Calculations on gaseous GaMe(NEt2) (name: (diethylamido)(methyl)gallium) with ωB97M-V//ωB97X-D3(BJ) yield a proportion of Ga 4p character in the vertically ionised molecular orbital of 37 %, a proportion of Ga 4s character in the vertically ionised molecular orbital of 28 %, a proportion of C 2p character in the vertically ionised molecular orbital of 16 %, a proportion of N 2p character in the vertically ionised molecular orbital of 5 %, a proportion of H 1s character in the vertically ionised molecular orbital of 4 % and a vacated-MO fraction outside the free atoms' occupied AO shells (vertical ionization) of 6 %.